Computed values

## MgRh6Si4 [P-6m2]
HISS results
density of states within about 0.4 eV of the Fermi energy: 0.249 states/eV per atom

## (110)-oriented alpha-LiBi surface, d_slab = 11.8 Å
r2SCAN+SOC results
density of states within about 0.2 eV of the Fermi energy: 0.393 states/eV per atom

## 211 MAX phase Nb2AlC, point defect Cd_Al, 25% Cd doping
GGA-PBEsol results
density of states within about 0.4 eV of the Fermi energy: 0.406 states/eV per atom

## (010)-oriented Au8Ag3Al2 surface [Cmmm], d_slab = 7.5 Å
r²SCAN results
E_surf: 1.12 J/m²

## La2Pt3Zn2 [P21/m], point defect V_La^0 (12-fold site), 28-atom cell, μ_i = μ_i(pure element)
PET-MAD-S 1.6 (machine-learned potential) results
formation enthalpy: 3.67 eV

## LiHg2AlSe4 [I-4], point defect Zn_Hg (site 1 of 2), 1/10 substitution
HSE results
calculated max. energy gap near E_F: 2.000 eV
calculated highest occupied to lowest unoccupied eigenvalue gap: 2.000 eV

## Mo2Mn2CrFe [C2/m]
r²SCAN results
crystallographic density D_x: 9.285 g/cm3
mean nearest-neighbour distance: 2.453 Å
average nearest-neighbor distance around Cr (CN = 6): 2.329 Å
average nearest-neighbor distance around Mn (CN = 6): 2.346 Å

## (010)-oriented SiC surface [Cm], d_slab = 7.4 Å
r²SCAN results
E_vac − E_F: 5.10 eV
observed: SiC (phase not stated): work function = 3.5 eV (apparent (Richardson) work function, thermionic emission)

## Mg5Si3 [I4/mcm], point defect Pb_Mg (5-fold site), 1/40 substitution
r²SCAN results
density of states within about 0.4 eV of the Fermi energy: 0.283 states/eV per atom

## Ba8AgAs5 [I-4], point defect V_Ba^0 (site 2 of 2), 28-atom simulation cell
HSE results
calculated max. energy gap near E_F: 1.067 eV
calculated highest occupied to lowest unoccupied eigenvalue gap: 1.067 eV

## wurtz-stannite Ag2CdGeS4, point defect Re_Ge, 1/4 substitution
LC-ωPBE results
remark: doubtful
calculated max. energy gap near E_F: 6.136 eV
observed: undoped Ag2CdGeS4 (orthorhombic, Pna2_1, Pna21): band gap = 2.32 eV

## TlBr [P63/mmc], point defect Zn_Tl, 1/18 substitution
r²SCAN results
lattice constant a: 4.501 Å
lattice constant c: 8.452 Å
mean distance between the dopant and its 6 nearest neighbours: 2.819 Å
volumetric strain based on volume per atom: -0.022 %

## (010)-oriented KLi2Sb surface [Pmmn], d_slab = 14.0 Å
GGA-PBEsol results
E_surf: 0.39 J/m²

## (110)-oriented ordered Ta0.25Nb0.75Ru surface [P4/mmm], d_slab = 10.7 Å
r2SCAN+SOC results
density of states within about 0.2 eV of the Fermi energy: 0.910 states/eV per atom

## (010)-oriented FrPbSb surface [C2/m], d_slab = 9.2 Å
HISS results
calculated energy band gap: 0.17 eV

## Ga2SiTe [I-42d]
r²SCAN results
lattice constant a: 5.908 Å
lattice constant c: 11.83 Å